Simulation summary

We ran PBEsol on rhombohedral Zn4MgS4Te in R3m (remark: without LO-TO splitting) and found that its maximum zone-center phonon frequency (no LO-TO splitting) is 376 cm⁻¹.

We ran PET-MAD-S 1.6+D3(BJ) (machine-learned potential) on WMoS2Se2 in P2/m (remark: without LO-TO splitting) and found that its maximum zone-center phonon frequency (no LO-TO splitting) is 424 cm⁻¹.

When orthorhombic intermetallic Co4Ni in Immm is calculated with MEAM (force field) (remark: without LO-TO splitting), the maximum zone-center phonon frequency (no LO-TO splitting) is 320 cm⁻¹.

We ran PBEsol on BaMgSnAs2 in Cmc21 (remark: without LO-TO splitting) and found that its maximum zone-center phonon frequency (no LO-TO splitting) is 270 cm⁻¹.

When Mg2Ir3Zn6 in C2/m is calculated with PET-OMAD-S (machine-learned potential) (remark: without LO-TO splitting), the maximum zone-center phonon frequency (no LO-TO splitting) is 317 cm⁻¹.

When monoclinic magnesium silver indium sulfide (Mg2AgInS4) in Cm is calculated with PET-OMat-S (machine-learned potential) (remark: without LO-TO splitting), the maximum zone-center phonon frequency (no LO-TO splitting) is 362 cm⁻¹.

When rhombohedral intermetallic Pt2Ag3 in R-3m is calculated with EAM (force field) (remark: without LO-TO splitting), the maximum zone-center phonon frequency (no LO-TO splitting) is 179 cm⁻¹.

We ran PBEsol on triclinic CuMg2As2O8 in P-1 (remark: without LO-TO splitting) and found that its maximum zone-center phonon frequency (no LO-TO splitting) is 865 cm⁻¹.

When tetragonal intermetallic Nb8Ir in I4/mmm is calculated with PET-OMAD-S (machine-learned potential) (remark: without LO-TO splitting), the maximum zone-center phonon frequency (no LO-TO splitting) is 215 cm⁻¹.

When rhombohedral Bi2SbTe in R-3m is calculated with PET-MAD-S 1.6 (machine-learned potential) (remark: doubtful: it relaxed to a cell whose proportions differ from the given one's by over 8%; without LO-TO splitting), the maximum zone-center phonon frequency (no LO-TO splitting) is 120 cm⁻¹.

We ran PBEsol on ZnReF6 in R-3 (remark: without LO-TO splitting) and found that its maximum zone-center phonon frequency (no LO-TO splitting) is 645 cm⁻¹.

When hexagonal intermetallic Zn4Al3 in P6_3/m is calculated with PBEsol (remark: without LO-TO splitting), the maximum zone-center phonon frequency (no LO-TO splitting) is 296 cm⁻¹.

We ran MACE-MPA-0 (machine-learned potential) on tetragonal intermetallic RuNi2Ga3 in P4/mmm (remark: without LO-TO splitting) and found that its maximum zone-center phonon frequency (no LO-TO splitting) is 205 cm⁻¹.

We ran SevenNet-l3i5 (machine-learned potential) on trigonal intermetallic MgYNi2Ga2 in P-3m1 (remark: without LO-TO splitting) and found that its maximum zone-center phonon frequency (no LO-TO splitting) is 285 cm⁻¹.

When monoclinic zinc molybdenum fluoride (ZnMoF6) in C2/m is calculated with rVV10 (remark: without LO-TO splitting), the maximum zone-center phonon frequency (no LO-TO splitting) is 588 cm⁻¹.

When Fe4Co4PtNi in Amm2 is calculated with PET-OMat-S (machine-learned potential) (remark: without LO-TO splitting), the maximum zone-center phonon frequency (no LO-TO splitting) is 280 cm⁻¹.

When tetragonal intermetallic TaRh2Al in P4/mmm is calculated with PBEsol (remark: without LO-TO splitting), the maximum zone-center phonon frequency (no LO-TO splitting) is 339 cm⁻¹.

When tetragonal intermetallic MnGa3 in P4_2/mnm is calculated with r2SCAN (remark: without LO-TO splitting), the maximum zone-center phonon frequency (no LO-TO splitting) is 349 cm⁻¹.

When BaRh2Zn2 in I4/mmm is calculated with PBEsol (remark: without LO-TO splitting), the maximum zone-center phonon frequency (no LO-TO splitting) is 232 cm⁻¹.

When orthorhombic intermetallic Pt5Pd4 in Immm is calculated with MACE-MPA-0 (machine-learned potential) (remark: without LO-TO splitting), the maximum zone-center phonon frequency (no LO-TO splitting) is 188 cm⁻¹.

When orthorhombic intermetallic Mg2InBi in Pmmn is calculated with PET-OMAD-S (machine-learned potential) (remark: without LO-TO splitting), the maximum zone-center phonon frequency (no LO-TO splitting) is 181 cm⁻¹.

We ran PBEsol on monoclinic strontium chromium oxide (Sr3Cr2O8) in C2 (remark: without LO-TO splitting) and found that its maximum zone-center phonon frequency (no LO-TO splitting) is 854 cm⁻¹.

We ran SevenNet-l3i5 (machine-learned potential) on rhombohedral intermetallic Ni3Sn2 in R-3m (remark: without LO-TO splitting) and found that its maximum zone-center phonon frequency (no LO-TO splitting) is 249 cm⁻¹.

When monoclinic AuAsTe in P2_1/c is calculated with PBEsol (remark: without LO-TO splitting), the maximum zone-center phonon frequency (no LO-TO splitting) is 207 cm⁻¹.

We ran SevenNet-l3i5 (machine-learned potential) on Mg5Zr4 in I4/mmm (remark: without LO-TO splitting) and found that its maximum zone-center phonon frequency (no LO-TO splitting) is 245 cm⁻¹.

When orthorhombic intermetallic BaCuGa2 in Cmcm is calculated with PET-MAD-S 1.6 (machine-learned potential) (remark: without LO-TO splitting), the maximum zone-center phonon frequency (no LO-TO splitting) is 215 cm⁻¹.

We ran PBEsol on tetragonal intermetallic MoIr3Al2 in P4/mmm (remark: without LO-TO splitting) and found that its maximum zone-center phonon frequency (no LO-TO splitting) is 414 cm⁻¹.

We ran MACE-MPA-0 (machine-learned potential) on CoNiZnGe in F-43m (remark: without LO-TO splitting) and found that its maximum zone-center phonon frequency (no LO-TO splitting) is 197 cm⁻¹.

We ran EAM (force field) on tetragonal intermetallic MgZrAg in P4/nmm (remark: doubtful: it relaxed to a cell whose proportions differ from the given one's by over 8%; without LO-TO splitting) and found that its maximum zone-center phonon frequency (no LO-TO splitting) is 255 cm⁻¹.

We ran MACE-MPA-0 (machine-learned potential) on tetragonal IrCs2ClBr5 in I4mm (remark: without LO-TO splitting) and found that its maximum zone-center phonon frequency (no LO-TO splitting) is 258 cm⁻¹.

We ran PET-OMAD-S (machine-learned potential) on HfTi4C2N3 in C2/m (remark: without LO-TO splitting) and found that its maximum zone-center phonon frequency (no LO-TO splitting) is 690 cm⁻¹.

When BaScAuTe3 in Cmcm is calculated with PET-MAD-S 1.6 (machine-learned potential) (remark: without LO-TO splitting), the maximum zone-center phonon frequency (no LO-TO splitting) is 206 cm⁻¹.